| Formula | System | Method | Electronic DOS in a window of about ±0.2 eV centered on the Fermi energy [states/eV per atom] | Fermi-surface average of v_F [10⁵ m/s] |
|---|---|---|---|---|
| CsCl-type CaCd | in the unit cell of CaIn | PBEsol | 0.686 | 6.869 |